{"compound": "monoclinic Cd3Ga2SnO8", "space_group": "Cm", "method": "DFT (PBE)", "energy of formation [eV/atom]": -1.42}
{"compound": "hexagonal iron monosilicide (FeSi)", "space_group": "P63/mmc", "system": "(10-10) facet, 7.2 Å thick", "method": "DFT (PBEsol)", "work function [eV]": 4.67}
{"compound": "hcp Y", "space_group": "P63/mmc", "system": "(10-10) surface, 9.3 Å film", "method": "r2SCAN meta-GGA", "mean distance to the nearest neighbour [Å]": 3.481, "distance between the film's outermost nuclei [Å]": 7.223, "shortest distance between two atoms [Å]": 3.448}
{"compound": "tetragonal CaPbTi2O6", "space_group": "P4mm", "system": "neutral Pb-on-Ti antisite (site 1 of 2), simulation box of 40 atoms", "method": "DFT (PBEsol)", "mean outward shift of the defect site's first shell of neighbours [Å]": 0.132, "largest shift of a host atom [Å]": 0.169}